According to HSE06, interstitial H near the interface of Al2SiO5 on GaN(0001) (5.0 Å into the amorphous Al2SiO5 from interface 1, the Ga face, (0001), of GaN against Al2SiO5, bonded to 1 O at charge +1, bonded to 1 Si at charge -1) (remark: one site in one model; one charge is only metastable; the H stays a proton, with its electrons on the stack's own atoms; this method missed its lab check; includes rebonding) has an ET,vert(0→+1) − EV(GaN) of 1.51 eV, a structural relaxation energy after vertical charging, q = 0 to q = +1 of 3.86 eV and a ΔQ (+1/0) of 14.2 amu^½ Å.